Computed values

stibiocolumbite (NbSbO₄) was studied in r2SCAN with HSE06 band edges, where its Fermi-level limit for hole doping measured upward from the top of the valence band equals 1.12 eV and its n-type doping limit below the CBM equals 0.97 eV.